Crystal  Symmetry  Functional  Result  measured
CoCa5O6  #12  r²SCAN+U  magnetic moment at the Co site 2.67 Bohr magnetons  -
rhombohedral Bi2Se3  -  HSE06+SOC  m_e* (lightest direction) 0.069 m0; maximum electron effective mass m*_e,max over all directions 0.27 m0; density of states effective mass for electrons 0.083 m0; effective density of states at the conduction band edge at 300 K 6e+17 cm⁻³; effective mass of holes 0.18 m0; smallest eigenvalue of the hole effective mass tensor 0.15 m0  electron mass 0.15 m_e (trigonal, density-of-states), hole mass 0.12 m_e
Na3Ag3HgCl8  R-3m  r2SCAN meta-GGA  bandgap (r2SCAN, SOC not included) 2.35 eV  -
AuPt  #166  r2SCAN meta-GGA  shear modulus μ 46.8 GPa; tensile modulus 131 GPa; Poisson coefficient 0.40; calculated density 20 g cm⁻³; K 210 GPa; universal elastic anisotropy (A_U) 1.4  -
C11H17F3N2O2  #2  r²SCAN+rVV10 shifted to the HSE06 gap  threshold energy for direct absorption of 1 per micrometer 4.08 eV; calculated E_onset − E_g 0.04 eV; threshold energy for direct absorption of 10 per micrometer 4.28 eV; absorption coefficient at 589 nm from direct transitions 0.00 per μm; ideal solar cell efficiency for a 0.5 μm thick absorber with direct absorption only 0.0 %  -
Zn2Pd2MgSr  #164  r2SCAN meta-GGA  imaginary part of the interband dielectric function at 3 eV 6.1; imaginary part of the interband dielectric function at 5 eV 3.1  -
CuTeF6  #2  r²SCAN+U  copper electric field gradient (V_zz) 29.4 ×10²¹ V/m²; electric field gradient asymmetry η at the copper nucleus 0.05; magnitude of the Cu quadrupole coupling constant 157 MHz; highest ν_NQR(Cu) 78.4 MHz; tellurium electric field gradient (V_zz) 9.29 ×10²¹ V/m²; electric field gradient asymmetry η at the tellurium nucleus 0.15  -
SnSb2F8  C2/m  r²SCAN+rVV10  linear pressure coefficient of E_g -9.0 meV/GPa; calculated change in band gap per unit volumetric strain 0.16 eV; calculated volume deformation potential of the minimum direct band gap 0.16 eV; K 18.3 GPa  -
RhAg7F12  #148  HSE06 hybrid DFT  max abs(m) in Ag atomic spheres 0.20 Bohr magnetons; max abs(m) in F atomic spheres 0.10 Bohr magnetons  -
GaNi2LaGe  #129  r2SCAN meta-GGA  V/N 17.2 A^3/atom  -
GaOsSc2  #123  r2SCAN meta-GGA  electronic DOS at the Fermi energy 0.33 per eV per atom  -
Ba3Po2Se  P-3m1  r²SCAN+rVV10  hole effective mass in the ab plane 0.58 m0; hole mass parallel to the c-axis 1.0 m0  -
Ag2CaSi2  #129  r2SCAN meta-GGA  absorption cross section per particle volume (C_abs/V) for a small sphere immersed in water, 400 to 700 nm 26 μm²/μm³; absorption cross section per particle volume (C_abs/V) for a small sphere immersed in water, 700 to 1350 nm 5.1 μm²/μm³  -
GaCu2Pd4Sr  #166  r2SCAN meta-GGA  strontium electric field gradient (V_zz) -8.08 ×10²¹ V/m²; electric field gradient asymmetry η at the strontium nucleus 0.00; magnitude of the Sr quadrupole coupling constant 59.6 MHz; highest ν_NQR(Sr) 9.93 MHz; copper electric field gradient (V_zz) 2.02 ×10²¹ V/m²; electric field gradient asymmetry η at the copper nucleus 0.00  -
TiCu3Al2  P63/mmc  r2SCAN meta-GGA  shear modulus μ 67.5 GPa; tensile modulus 174 GPa; Poisson coefficient 0.29; calculated density 6.00 g cm⁻³; K 138 GPa; universal elastic anisotropy (A_U) 0.11  -
SnCu3Ba4O9  #223  r²SCAN+U  per-atom electron population of the occupied Ba(5p) states 5.9; centroid of the occupied Ba 5p PDOS (E_VBM = 0) -10.92 eV; per-atom electron population of the occupied Cu(3d) states 9.3; centroid of the occupied Cu 3d PDOS (E_VBM = 0) -3.93 eV; per-atom electron population of the occupied Sn(5s) states 0.6; centroid of the occupied Sn 5s PDOS (E_VBM = 0) -7.21 eV  -
Sc2LaO2N  #164  r2SCAN meta-GGA  mean Bader effective charge Q_B of La 1.06 e; mean Bader effective charge Q_B of Sc 1.89 e; mean Bader effective charge Q_B of O -1.46 e; mean Bader effective charge Q_B of N -1.93 e  -
Hf5P2Te4  R-3m  r²SCAN+rVV10  mean interband ε″ (800–2500 nm) 29  -
ZnAg5F8  #82  r2SCAN meta-GGA  mean Bader effective charge Q_B of Ag 0.86 e; mean Bader effective charge Q_B of Zn 1.51 e; mean Bader effective charge Q_B of F -0.73 e  -
KLiN2H4  #62  r²SCAN+rVV10  electron effective mass m* 0.52 m0  -
Tl4ScCl7  C2/m  r²SCAN+rVV10  scandium electric field gradient (V_zz) 3.42 ×10²¹ V/m²; electric field gradient asymmetry η at the scandium nucleus 0.26; magnitude of the Sc quadrupole coupling constant 18.2 MHz; highest ν_NQR(Sc) 3.88 MHz  -
Hf2IrPd  Fm-3m  r2SCAN meta-GGA  imaginary part of the interband dielectric function at 0.5 eV 60; imaginary part of the interband dielectric function at 0.75 eV 51; imaginary part of the interband dielectric function at 1 eV 45; imaginary part of the interband dielectric function at 1.25 eV 21; imaginary part of the interband dielectric function at 1.5 eV 15; imaginary part of the interband dielectric function at 2 eV 7.6  -
InAu3Ba2  #69  r2SCAN meta-GGA  V/N 29.8 A^3/atom  -
Pt4Ti2HfSb4  #121  r2SCAN meta-GGA  VB1–VB2 splitting 0.00 eV  -